Computed values

formula  system  method  remark  quadrupole coupling C_Q of ¹⁷O [MHz]
amorphous-phase InGaZnO4  O atom (bonded to 1 Ga and 3 Zn; 3.48 Å from the defect) at an O vacancy holding one H (charge +1; as H on metal; the missing O was bonded to 3 In and 1 Zn; nearest metals Zn at 2.1 Å, In at 2.1 Å, In at 2.6 Å, In at 2.8 Å and Ga at 3.0 Å)  LAK on r²SCAN geometries  such values missed their lab check; a learned potential made the glass; the structure isn't a minimum in HSE06  2.57